Simulation summary

Si (silicon), substitutional platinum complexed with the oxygen interstitial, charge -1, spin 1/2, about Cs symmetry, nucleus: Si with 4 Si at 2.33 to 2.37 Å, 3.99 Å from the atom with the most spin, mean of 2 alike
functional: DD-PBE0 on HSE06 geometries
remark: sensitive to the k-mesh
Voronoi spin population of the atom: 0.021 electrons